{"compound": "MoO(EtCp) adsorbed on Mo(110)", "method": "rev-vdW-DF2", "Mo-O bond length within the adsorbate [Å]": 2.07}
{"compound": "w-AlN with 8.33% P on the anion sublattice", "system": "supercell of Al48P4N44, σij = 0 for all components", "method": "r2SCAN+rVV10", "longitudinal sound speed along c at open circuit [km/s]": 10.96}